KGeWO5 (C2/c) by hybrid DFT (HSE06) => computed least direct gap 1.17 eV
Rb2BaCdSb2 (Pmc2_1) by hybrid DFT (HSE06) => computed least direct gap 0.73 eV, computed band gap with spin-orbit coupling 0.55 eV, computed least direct gap with spin-orbit coupling 0.55 eV